Calculated properties

Ru(0001) with a quarter monolayer of atomic oxygen adsorbed at hcp hollows in a (2×2) arrangement, Pt atom (bonded to 4 C, and to 3 Ru of the surface) of intact adsorbed Pt(MeCp)Me3, coverage 0.99 × 10¹⁴ cm⁻² by r2SCAN ΔSCF on r2SCAN+rVV10 geometries (remark: its lab check passed, but had no case like this; partly dissociated, with a bond stretched by over 18%; its calibration, in a metal, may not carry over; less sure for a transition metal in a compound) -> binding energy of the Pt 4f7/2 photoemission line (zero at the Fermi level, calibrated using one measured line) 72.29 eV
self-trapped holes (a peroxide at charge +2) in amorphous Ga-Zn oxide (Ga:Zn = 5:1), on atoms within a few angstroms of one oxygen site at the valence band top, originally bonded to gallium atoms at 1.82, 1.86 and 1.92 Å by HISS (remark: a learned potential made the glass; not checked against measurements, and a related check on crystals missed; one site in one model) -> trap depth E<sub>c</sub> − E<sub>t</sub> (2+/0) 3.05 eV, trap level E<sub>t</sub> − E<sub>v</sub> (2+/0) 1.46 eV
4H-SiC(000-1) with one H on each top C atom, after adsorbing 8.1 H per nm², removal of one surface atom as SiH3(g), lateral cell area of 0.98 nm² by rev-vdW-DF2//r2SCAN+rVV10 (remark: not checked against measurements; a rebuilt layer, which a real surface needn't reach; an upper bound; on the hexagonally stacked one of this polytype's two terraces) -> E<sub>rem</sub>, lowest value among the sites found, any ligands sourced from the surface 3.56 eV
reaction cyclo[CH2CH2CH2CHCHCH]* → chd* + H* on Si-terminated hexagonal MoSi2(10-11), chd: 1,3-cyclohexadiene by harmonic transition-state theory on RPBE//rev-vdW-DF2 -> 200 °C forward rate constant, log10(k/s⁻¹) 1.4, 300 °C forward rate constant, log10(k/s⁻¹) 3.3, 400 °C forward rate constant, log10(k/s⁻¹) 4.6, common logarithm of the rate constant of the back reaction in s⁻¹ per site, at 300 °C and unit coverages 2.4